Relaxed structures from a DFT study of the Si vacancy at the C core of the 90° Shockley partial in SiC (F-43m)

They can include metastable forms and reference structures, such as a clean host or a free molecule. Learned potentials proposed many of the starting structures, and made any amorphous part.

The defect in the dipole's cell (C288Si287, charge -2), relaxed in r2SCAN:
575
Lattice="15.0888 -15.1411 0.0158 16.9147 15.1411 -0.0209 0 0 12.3218" pbc="T T T"
C 19.136 -7.87 0.007
Si 15.609 -7.252 0.006
Si 20.906 -7.253 0.008
C 15.655 -5.364 0.009
C 20.933 -5.385 0.02
Si 22.704 -4.792 0.036
Si 6.6 -4.693 0.005
Si 17.447 -4.728 0.009
C 6.522 -2.801 0.001
C 12.206 -2.826 0.004
C 17.569 -2.842 0.008
Si 2.861 -2.194 0.002
Si 14.05 -2.2 0.009
Si 19.378 -2.21 0.001
C 2.6 -0.307 0.023
C 14.306 -0.316 0.012
C 19.604 -0.327 -0.003
Si 16.108 0.322 0.006
Si 6.046 0.36 0.014
C 16.284 2.211 0.01
C 21.659 2.17 0.011
C 11.074 2.338 -0.002
Si 23.515 2.731 0.041
Si 18.086 2.842 0.01
Si 12.83 2.89 0.007
C 18.155 4.737 0.007
C 23.541 4.675 0.015
C 12.869 4.757 0.01
Si 25.34 5.322 -0.011
Si 9.343 5.38 -0.009
Si 14.632 5.372 0.007
Si 19.951 5.359 0.009
C 9.337 7.232 0.002
C 14.635 7.251 0.004
C 19.965 7.26 0
Si 11.098 7.848 0.012
Si 16.398 7.887 -0.003
Si 21.755 7.892 0
C 11.067 9.713 0.027
C 16.356 9.775 -0.013
C 21.728 9.795 -0.011
Si 18.119 10.411 -0.016
C 22.765 -2.923 0.059
Si 24.507 -2.317 0.11
Si 10.922 0.491 0.144
C 24.985 -0.543 0.586
Si 8.818 0.499 1.166
C 26.526 -0.503 1.285
C 9.414 -2.734 1.448
C 13.029 -12.94 1.522
Si 14.794 -12.3 1.535
C 14.728 -10.41 1.54
C 20.026 -10.369 1.531
Si 11.12 -9.808 1.54
Si 16.497 -9.772 1.544
C 11.128 -7.889 1.54
C 16.489 -7.887 1.546
C 21.773 -7.888 1.544
Si 12.929 -7.255 1.545
Si 7.544 -7.232 1.55
Si 18.26 -7.249 1.548
C 12.972 -5.355 1.548
C 7.55 -5.295 1.541
Si 9.371 -4.662 1.506
Si 14.781 -4.73 1.55
C 3.815 -2.81 1.546
Si 26.935 -2.331 1.523
Si 11.35 -2.154 1.53
C 22.141 -0.383 1.548
Si 18.75 0.313 1.538
Si 30.124 0.306 1.472
C 3.253 2.229 1.526
C 13.654 2.215 1.55
C 8.449 2.313 1.467
Si 26.241 2.716 1.525
Si 4.976 2.903 1.514
Si 10.203 2.94 1.529
C 15.498 4.734 1.548
C 26.235 4.664 1.525
C 10.219 4.788 1.543
Si 6.693 5.398 1.511
Si 11.99 5.376 1.546
Si 17.278 5.367 1.547
C 17.289 7.261 1.539
C 22.666 7.255 1.541
Si 13.742 7.873 1.541
Si 19.069 7.893 1.537
C 13.7 9.75 1.532
C 19.035 9.791 1.528
Si 15.446 10.398 1.521
Si 20.816 10.434 1.527
C 15.336 12.283 1.494
Si 17.08 12.931 1.503
C 16.855 14.822 1.495
Si 23.544 -7.301 1.557
C 23.541 -5.46 1.569
C 18.297 -5.37 1.553
Si 25.288 -4.85 1.614
Si 20.072 -4.75 1.557
C 20.16 -2.87 1.559
C 14.896 -2.839 1.555
Si 21.932 -2.27 1.574
Si 16.718 -2.203 1.551
Si 5.604 -2.143 1.563
C 5.327 -0.256 1.608
C 11.767 -0.301 1.597
C 16.935 -0.317 1.552
Si 3.468 0.343 1.555
Si 13.515 0.323 1.571
C 24.369 2.099 1.634
C 18.956 2.205 1.552
Si 15.433 2.845 1.552
Si 20.786 2.814 1.557
C 20.842 4.719 1.551
Si 22.652 5.325 1.558
C 11.984 7.24 1.552
C 25.258 -3.023 1.674
Si 23.905 0.21 1.844
C 9.098 -0.278 2.896
Si 27.374 0.256 2.922
Si 8.606 -2.106 3.021
C 29.259 -0.339 2.986
C 27.229 2.159 3.037
Si 29.015 2.814 3.04
Si 7.576 2.943 3.015
C 7.577 4.796 3.045
C 18.005 12.299 3.048
Si 14.442 12.916 3.035
C 15.702 -12.928 3.074
Si 17.453 -12.287 3.084
C 12.043 -10.425 3.077
C 17.389 -10.404 3.084
Si 13.826 -9.784 3.08
Si 19.144 -9.76 3.081
C 8.441 -7.881 3.087
C 13.823 -7.889 3.083
C 19.13 -7.889 3.087
Si 15.607 -7.255 3.086
Si 20.894 -7.274 3.086
Si 10.237 -7.23 3.078
C 15.652 -5.367 3.09
C 20.906 -5.419 3.096
C 10.262 -5.302 3.068
Si 22.672 -4.847 3.101
Si 12.089 -4.705 3.088
Si 17.439 -4.732 3.093
Si 6.652 -4.635 3.086
C 22.681 -3.023 3.107
C 27.831 -2.907 3.08
C 12.177 -2.808 3.101
C 17.55 -2.848 3.096
C 6.642 -2.667 3.086
Si 2.851 -2.196 3.077
Si 14.045 -2.194 3.101
Si 19.34 -2.22 3.099
C 2.607 -0.305 3.075
C 14.309 -0.312 3.127
C 19.55 -0.333 3.094
Si 0.8 0.322 3.051
Si 10.875 0.343 3.097
Si 16.116 0.319 3.111
Si 21.345 0.269 3.071
C 11.018 2.233 3.065
C 16.29 2.21 3.095
C 21.657 2.162 3.116
C 5.818 2.349 3.066
Si 12.796 2.848 3.083
Si 18.09 2.841 3.094
C 12.848 4.73 3.085
C 18.16 4.738 3.088
C 23.544 4.682 3.118
Si 25.347 5.327 3.073
Si 9.342 5.392 3.078
Si 14.621 5.36 3.085
Si 19.957 5.362 3.089
C 9.337 7.243 3.088
C 14.626 7.243 3.08
C 19.974 7.271 3.078
Si 11.105 7.84 3.101
Si 16.392 7.883 3.076
Si 21.77 7.908 3.076
C 11.086 9.688 3.122
C 16.35 9.773 3.064
C 21.759 9.835 3.067
Si 12.816 10.357 3.081
Si 18.113 10.409 3.063
Si 6.009 0.499 3.211
Si 23.53 2.75 3.171
Si 24.36 -2.349 3.253
C 23.851 -0.52 3.732
Si 8.105 0.506 4.249
C 22.328 -0.498 4.449
C 26.738 -0.385 4.519
Si 30.138 0.307 4.546
C 13.028 -12.94 4.603
Si 14.797 -12.301 4.615
C 14.73 -10.41 4.621
C 20.025 -10.365 4.631
Si 11.145 -9.781 4.619
Si 16.498 -9.773 4.624
C 11.141 -7.872 4.617
C 16.489 -7.887 4.627
C 21.777 -7.884 4.627
Si 18.26 -7.251 4.628
Si 23.546 -7.287 4.643
Si 7.544 -7.227 4.628
Si 12.937 -7.247 4.622
C 12.98 -5.352 4.624
C 18.295 -5.374 4.634
C 7.55 -5.296 4.626
Si 20.069 -4.762 4.636
Si 9.369 -4.662 4.619
Si 14.787 -4.728 4.632
C 20.154 -2.89 4.643
C 3.797 -2.827 4.613
C 14.907 -2.842 4.638
C 9.407 -2.734 4.619
Si 21.925 -2.323 4.634
Si 26.95 -2.277 4.618
Si 16.726 -2.203 4.644
Si 5.569 -2.144 4.621
C 16.962 -0.318 4.649
Si 3.406 0.335 4.637
Si 18.77 0.314 4.646
C 3.245 2.229 4.615
C 13.642 2.218 4.63
C 18.958 2.207 4.639
C 8.436 2.317 4.55
Si 15.43 2.844 4.63
Si 20.784 2.818 4.642
Si 26.331 2.803 4.616
Si 4.972 2.908 4.617
Si 10.195 2.894 4.603
C 15.495 4.734 4.626
C 20.841 4.725 4.633
C 26.277 4.713 4.608
C 10.215 4.759 4.614
Si 22.648 5.347 4.638
Si 6.696 5.398 4.597
Si 11.986 5.36 4.628
Si 17.276 5.365 4.625
C 11.987 7.223 4.635
C 17.287 7.259 4.617
C 22.663 7.268 4.62
Si 13.745 7.862 4.622
Si 19.067 7.89 4.616
C 13.71 9.737 4.616
C 19.03 9.786 4.604
Si 15.452 10.396 4.604
Si 20.809 10.426 4.604
C 15.349 12.285 4.588
Si 17.091 12.932 4.589
C 16.876 14.824 4.568
C 23.545 -5.435 4.653
Si 25.3 -4.834 4.677
C 25.276 -2.986 4.746
Si 11.308 -2.156 4.657
C 5.154 -0.281 4.676
C 11.585 -0.272 4.701
Si 13.451 0.335 4.66
C 24.556 2.14 4.722
Si 24.995 0.249 4.941
C 7.821 -0.283 5.961
C 10.277 -5.324 6.148
Si 8.322 -2.137 6.092
C 19.689 -0.334 6.15
C 29.358 -0.343 6.104
Si 21.586 0.26 6.127
Si 27.568 0.257 6.053
C 27.264 2.157 6.144
C 5.868 2.256 6.143
Si 29.034 2.829 6.138
Si 7.585 2.93 6.103
C 7.576 4.785 6.131
C 16.357 9.776 6.147
C 21.727 9.798 6.147
Si 18.12 10.412 6.145
C 18.019 12.301 6.134
Si 14.448 12.904 6.134
C 15.699 -12.926 6.159
Si 17.449 -12.284 6.166
C 12.052 -10.413 6.16
C 17.39 -10.397 6.166
Si 13.833 -9.776 6.164
Si 19.144 -9.74 6.164
C 8.444 -7.872 6.168
C 13.827 -7.881 6.165
C 19.138 -7.868 6.168
Si 20.908 -7.251 6.168
Si 10.243 -7.236 6.158
Si 15.613 -7.249 6.169
C 15.659 -5.361 6.174
C 20.936 -5.38 6.178
Si 22.708 -4.784 6.194
Si 6.6 -4.691 6.165
Si 12.101 -4.713 6.165
Si 17.451 -4.726 6.178
C 22.769 -2.9 6.202
C 27.818 -2.93 6.165
C 6.521 -2.8 6.161
C 12.209 -2.823 6.167
C 17.578 -2.84 6.187
Si 2.863 -2.193 6.162
Si 14.054 -2.198 6.176
Si 19.391 -2.214 6.193
C 2.603 -0.306 6.185
C 14.313 -0.314 6.18
Si 0.794 0.322 6.153
Si 16.12 0.323 6.178
Si 6.044 0.361 6.174
C 16.287 2.213 6.173
C 21.706 2.164 6.16
C 11.073 2.338 6.158
Si 18.089 2.842 6.174
Si 23.555 2.769 6.211
Si 12.829 2.891 6.168
C 18.156 4.737 6.168
C 23.549 4.7 6.173
C 12.868 4.756 6.169
Si 25.351 5.34 6.152
Si 9.343 5.38 6.152
Si 14.631 5.373 6.167
Si 19.952 5.358 6.169
C 9.338 7.234 6.163
C 14.635 7.251 6.163
C 19.965 7.26 6.159
Si 11.105 7.836 6.176
Si 16.398 7.888 6.157
Si 21.754 7.896 6.157
C 11.085 9.693 6.193
Si 12.823 10.345 6.156
Si 10.92 0.491 6.305
Si 24.529 -2.329 6.365
C 25.092 -0.511 6.738
Si 8.817 0.499 7.327
C 26.61 -0.513 7.439
C 9.414 -2.731 7.609
C 8.447 2.313 7.628
C 13.041 -12.936 7.693
Si 14.802 -12.295 7.701
C 14.734 -10.405 7.704
C 20.027 -10.367 7.693
Si 11.13 -9.796 7.701
Si 16.503 -9.767 7.707
C 11.135 -7.879 7.701
C 16.497 -7.881 7.708
C 21.776 -7.884 7.705
Si 23.545 -7.298 7.718
Si 7.545 -7.224 7.71
Si 12.934 -7.248 7.707
Si 18.27 -7.24 7.711
C 23.547 -5.453 7.728
C 18.315 -5.36 7.716
C 7.551 -5.29 7.701
C 12.978 -5.349 7.71
Si 9.372 -4.658 7.667
Si 14.788 -4.724 7.714
Si 20.096 -4.736 7.723
C 20.233 -2.857 7.744
C 3.816 -2.809 7.708
C 14.905 -2.834 7.721
Si 26.936 -2.347 7.728
Si 11.35 -2.152 7.691
Si 16.733 -2.197 7.723
Si 5.605 -2.143 7.724
C 22.297 -0.365 7.749
C 16.977 -0.313 7.714
Si 3.469 0.344 7.718
Si 13.515 0.326 7.731
Si 18.821 0.314 7.707
Si 30.151 0.31 7.66
C 3.253 2.23 7.689
C 13.653 2.217 7.71
C 18.974 2.206 7.708
Si 26.263 2.748 7.689
Si 15.432 2.848 7.712
Si 20.805 2.806 7.713
Si 4.976 2.904 7.676
Si 10.202 2.939 7.69
C 15.498 4.737 7.708
C 20.849 4.718 7.705
C 26.249 4.685 7.684
C 10.219 4.787 7.703
Si 22.653 5.346 7.712
Si 6.694 5.401 7.672
Si 11.992 5.37 7.708
Si 17.278 5.369 7.707
C 11.99 7.23 7.715
C 17.289 7.262 7.7
C 22.665 7.268 7.698
Si 13.747 7.865 7.705
Si 19.069 7.894 7.697
C 13.711 9.74 7.699
C 19.036 9.792 7.689
Si 15.455 10.394 7.688
Si 20.816 10.435 7.688
C 15.359 12.279 7.671
Si 17.095 12.932 7.673
C 16.871 14.822 7.669
Si 25.302 -4.877 7.773
Si 22.035 -2.242 7.769
C 5.327 -0.256 7.77
C 11.766 -0.299 7.757
C 24.407 2.159 7.776
C 25.218 -3.041 7.968
Si 24.103 0.246 8.102
C 9.096 -0.278 9.057
Si 27.341 0.251 9.096
C 15.706 -12.925 9.241
Si 17.456 -12.283 9.248
C 12.042 -10.424 9.238
C 17.393 -10.398 9.246
Si 13.827 -9.782 9.243
Si 19.149 -9.753 9.244
C 8.443 -7.874 9.247
C 13.826 -7.886 9.245
C 19.141 -7.878 9.249
Si 15.613 -7.25 9.248
Si 20.908 -7.259 9.249
Si 10.238 -7.227 9.239
C 10.263 -5.3 9.229
Si 12.09 -4.703 9.248
Si 6.652 -4.634 9.248
C 27.845 -2.92 9.244
C 6.642 -2.666 9.248
Si 2.856 -2.196 9.242
Si 8.605 -2.105 9.182
C 2.61 -0.305 9.242
C 29.246 -0.339 9.156
Si 0.804 0.324 9.223
C 11.017 2.234 9.226
C 27.223 2.157 9.2
C 5.818 2.35 9.227
Si 12.795 2.848 9.244
Si 18.095 2.842 9.249
Si 29.01 2.814 9.206
Si 7.576 2.943 9.176
C 12.849 4.729 9.249
C 18.162 4.739 9.245
C 7.577 4.796 9.206
Si 25.347 5.336 9.232
Si 9.342 5.391 9.239
Si 14.621 5.359 9.247
Si 19.959 5.362 9.245
C 9.337 7.241 9.248
C 14.628 7.241 9.245
C 19.976 7.271 9.237
Si 16.394 7.882 9.239
Si 21.77 7.911 9.238
C 16.354 9.77 9.23
C 21.76 9.836 9.229
Si 12.822 10.347 9.245
Si 18.117 10.409 9.227
C 18.013 12.298 9.216
Si 14.447 12.916 9.201
C 15.663 -5.362 9.251
C 20.936 -5.392 9.259
Si 22.709 -4.816 9.271
Si 17.455 -4.722 9.256
C 22.938 -2.948 9.281
C 12.177 -2.806 9.261
C 17.582 -2.838 9.26
C 24.45 -2.799 9.307
Si 14.045 -2.191 9.26
Si 19.392 -2.205 9.269
C 14.313 -0.309 9.282
C 19.635 -0.321 9.269
Si 10.874 0.344 9.257
Si 16.124 0.323 9.262
Si 21.484 0.279 9.297
C 16.293 2.214 9.25
C 21.675 2.183 9.274
Si 23.524 2.799 9.302
C 23.54 4.714 9.266
Si 11.109 7.829 9.262
C 11.095 9.671 9.28
Si 6.01 0.499 9.373
Si 8.105 0.507 10.41
C 26.573 -0.402 10.628
C 25.176 -2.969 10.677
Si 26.876 -2.263 10.709
Si 24.565 0.185 10.709
Si 30.111 0.306 10.714
C 8.436 2.316 10.711
C 15.35 12.284 10.748
C 16.863 14.825 10.734
C 13.021 -12.94 10.766
Si 14.791 -12.302 10.778
C 14.728 -10.41 10.783
C 20.026 -10.364 10.792
Si 11.13 -9.794 10.779
Si 16.499 -9.77 10.786
C 11.135 -7.88 10.777
C 16.494 -7.883 10.788
C 21.777 -7.884 10.789
Si 12.933 -7.251 10.782
Si 23.545 -7.291 10.804
Si 7.543 -7.229 10.79
Si 18.268 -7.242 10.789
C 12.978 -5.354 10.783
C 18.314 -5.361 10.794
C 23.543 -5.444 10.816
C 7.55 -5.297 10.788
Si 25.286 -4.834 10.812
Si 9.368 -4.663 10.78
Si 14.787 -4.728 10.79
Si 20.097 -4.737 10.797
C 20.241 -2.861 10.789
C 3.799 -2.828 10.777
C 14.906 -2.842 10.792
C 9.406 -2.735 10.78
Si 11.307 -2.156 10.816
Si 16.726 -2.2 10.792
Si 22.058 -2.247 10.805
Si 5.57 -2.144 10.784
C 22.374 -0.402 10.817
C 5.156 -0.281 10.839
C 16.958 -0.315 10.796
Si 3.408 0.336 10.801
Si 13.45 0.336 10.815
Si 18.767 0.319 10.792
C 24.471 2.128 10.83
C 3.247 2.23 10.777
C 13.642 2.218 10.789
C 18.955 2.212 10.793
Si 15.431 2.844 10.788
Si 20.779 2.826 10.799
Si 26.28 2.763 10.765
Si 4.973 2.909 10.779
Si 10.196 2.894 10.764
C 15.496 4.733 10.788
C 20.839 4.73 10.791
C 26.255 4.691 10.765
C 10.215 4.759 10.775
Si 22.646 5.347 10.8
Si 6.696 5.398 10.758
Si 11.986 5.36 10.791
Si 17.278 5.364 10.785
C 11.987 7.223 10.799
C 17.288 7.257 10.779
C 22.663 7.268 10.784
Si 13.745 7.861 10.786
Si 19.068 7.889 10.777
C 13.71 9.734 10.78
C 19.032 9.784 10.767
Si 15.452 10.396 10.767
Si 20.811 10.425 10.767
Si 17.089 12.933 10.752
C 11.584 -0.272 10.86
C 7.822 -0.284 12.123
C 29.278 -0.34 12.248
Si 27.423 0.248 12.17
C 15.697 -12.927 12.319
Si 17.447 -12.285 12.326
C 12.039 -10.423 12.319
C 17.389 -10.398 12.327
Si 13.823 -9.783 12.323
Si 19.143 -9.742 12.325
C 8.44 -7.883 12.329
C 13.821 -7.886 12.325
Si 10.238 -7.244 12.318
C 10.275 -5.329 12.308
Si 12.098 -4.716 12.324
C 27.778 -2.918 12.275
Si 29.501 -2.23 12.283
Si 8.322 -2.138 12.253
Si 0.789 0.321 12.311
Si 21.458 0.27 12.298
C 27.223 2.148 12.292
C 5.869 2.255 12.304
Si 29.006 2.816 12.292
Si 7.586 2.93 12.264
C 7.576 4.785 12.292
Si 12.806 10.358 12.306
C 18.016 12.3 12.295
